DFT results

The (111) surface of VZn$_{3}$ (Pm$\bar{3}$m) (6.5 Å thick layer) was studied in LDA (VWN) (remark: doubtful: it includes the strain energy of another functional's geometry), where its surface energy equals 2.2 J/m².